Calculated properties

a regular Si-Si bond near the interface of nitrided SiO2 on Si(001), 1.1 Å into the Si from interface 2, at a site bonded to 1 O + 3 Si | HISS (remark: one site in one model; shallow levels aren't counted) | Fermi-level-independent charge state within the band gap of Si 0.00 e
threefold-coordinated Si defect (bonded to three Si) to which Cl is added, near the interface of Al₂O₃ on (001)-oriented Si, 0.9 Å into the Si from interface 1, the upper (001) face of Si against Al2O3 | r2SCAN (remark: one site in one model; shallow levels aren't counted; a lower structure may be missing; the passivant also bonds to other atoms) | Fermi-level-independent charge state within the band gap of Si 0.00 e
N dangling bond (backed by three Si) with added H near the interface of Si3N4 on Si(111), 5.1 Å into the amorphous Si3N4 from interface 1 | r2SCAN (remark: one site in one model; shallow levels aren't counted; a lower structure may be missing) | Fermi-level-independent charge state within the band gap of Si 0.00 e
Si dangling bond (backed by two N and one O) with added H near the interface of Si4O5N2 on Si(001), 1.9 Å into the amorphous Si4O5N2 from interface 1 | HSE06 (remark: one site in one model; shallow levels aren't counted; a lower structure may be missing) | Fermi-level-independent charge state within the band gap of Si 0.00 e